Calculated properties

Within DFT-PBEsol, the band of the antisymmetric C-H stretch of CH3 bonded to C (2 modes per cell) at the reacting site after the step O-H* + (O)2Hf(NEtMe)2* → (O)3Hf(NEtMe)* + HNEtMe (earlier: Hf(NEtMe)4 binds at O-H and loses NEtMe as HNEtMe, then the grafted group loses NEtMe as HNEtMe to another O-H) on a-SiO2 terminated by OH at an areal density of 4.1 nm⁻² (lateral cell size 1.5 nm²) (remark: one small patch, and a learned potential made the glass; the product may have lower forms) is found to have a bond length averaged over the stretching bonds of 1.103 angstrom.
Within r²SCAN on HSE06 geometries, Al_Sn–Zn_Sn in tetragonal rutile SnO2 (charge -2, spin 1/2, about Cs symmetry, nucleus: Al with 6 O at 1.88 to 2.01 Å, part of the defect, 2.01 Å from the atom with the most spin) is found to have a ²⁷Al CQ of -1.98 MHz and a local spin population from Voronoi analysis of -0.009 electrons.
Within PBEsol on HSE06 geometries, N_B in hexagonal BN (at the measured lattice, charge +1, spin 1/2, about D3h symmetry, nucleus: N with 3 N at 1.38 Å, part of the defect and with the most spin) is found to have an a_iso(¹⁴N) of 18.6 MHz, a ¹⁴N anisotropic hyperfine constant b (A∥ = a + 2b) of 27.4 MHz, a ¹⁴N quadrupole coupling constant e²qQ/h of -6.16 MHz and a local spin population from Voronoi analysis of 0.395 electrons.
Within rev-vdW-DF2//r²SCAN+rVV10, the etch step (*N)2SiF2 + F2(g) → (*N)SiF3 + *NF (F2 breaking the Si-N back bond; once the site has reacted with 1 HF) on amorphous Si3N4 with surface concentrations [F] = 4.3 nm⁻² and [NH] = 4.3 nm⁻² (Si site with initial bond lengths Si-F 1.58, 1.58 Å and Si-N 1.72, 1.74 Å, breaking the 1.74 Å bond, 1.16 nm² cell) (remark: not checked against measurements; its edge-sharing tetrahedra may be unusually reactive; one patch of a glass that a learned potential made; one site of one small amorphous model; the surface is metastable, as it has a lower form) is found to have a ΔE (separated reactants → product) of -3.51 eV.
Within r²SCAN+rVV10, polar orthorhombic (Pca21) ZrO2 with N on 3.12% of the anion sites and Cl on 3.12% of the anion sites (stress-free, Zr32O60N2Cl2 cell) is found to have an average Bader charge of Zr of 2.67 e, an average Bader charge of O of -1.34 e, an average Bader charge of N of -1.66 e and an average Bader charge of Cl of -0.70 e.
Within DFT-PBEsol, tetragonal HfO2 (P42/nmc) with anion-sublattice substitution of 1.56% N and 1.56% H (Hf32O62NH supercell, cell shape and volume relaxed to zero stress) (remark: not checked against measurements) is found to have a mean electronic dielectric constant of 5.27.
The reaction F* + H* → HF(g) (recombinative desorption) at facing atoms of two dimer rows (Ge-F and Ge-H) on otherwise hydrogen-terminated Ge(001) 2x1 surface (2.56 nm² slab cell) was studied in r²SCAN+rVV10, where its d(F–H) at the TS (bond formed) equals 1.22 angstrom, its transition-state interatomic distance of the Ge–H bond broken in the reaction equals 1.86 angstrom, its transition-state interatomic distance of the Ge–F bond broken in the reaction equals 2.16 angstrom and its lower bound on the size of the imaginary frequency along the reaction coordinate at the TS equals 1086 cm⁻¹.
an excess Mg atom in non-crystalline Si4O5N2 (charge +1 e, most stable site in each amorphous cell, cell-averaged) was studied in DFT-r2SCAN (remark: a learned potential made the glass), where its QB(Mg) equals 1.75 e and its total magnetic moment equals 1 μ_B.
Within rev-vdW-DF2, the m-ZrO2(-111)-supported Rh_3 cluster (bare support) (most stable cluster geometry obtained, surface reaction not included) (remark: the same calculation in r2SCAN+rVV10 missed its lab check) is found to have an E/atom above the bulk metal of 2.38 eV and a mean adsorption energy per atom relative to free atoms (positive = exothermic) of 3.73 eV.
Within PBE0-D3(BJ)//ωB97X-D3(BJ), the gas-phase ion-pair formation e⁻ + Ru(NH2)(hfac)(CO)2 → Ru(NH2)(hfac)(CO)⁻ + CO⁺ + e⁻ (hfac: hexafluoroacetylacetonato) (remark: not checked against measurements) is found to have a thermodynamic energy threshold E_thr at 0 K of 13.27 eV.
Within RPBE on r²SCAN+rVV10 geometries, an MFM capacitor at 0 V (ferroelectric: tetragonal P4mm PbZr0.5Ti0.5O3 (001), both electrodes: Rh (001)) (17 cation planes, (Zr,Ti)O2 outer planes, ordered alloy, electrodes of fcc Rh strained to the film lattice, abrupt interfaces and one polar domain) (remark: the same calculation in r2SCAN+rVV10 missed its lab check; the electrode is strained by up to 6.0%; includes any change in the interface's bonding) is found to have a switching-induced shift of the electron injection barrier (P away from minus toward the electrode) of 0.90 eV.
a wurtzite AlN(0001) capacitor with short-circuited W(110) electrodes (8 cation planes thick, bcc W strained to fit the film, abrupt single-domain model, polarized from bottom to top, with one N vacancy in the layer of cation plane 7 from the bottom, one per 42 Å², neutral cell) was studied in PBEsol on r²SCAN+rVV10 geometries (remark: not checked against measurements), where its vacancy creation energy referred to N2 at 0 K, with no correction equals 4.61 eV.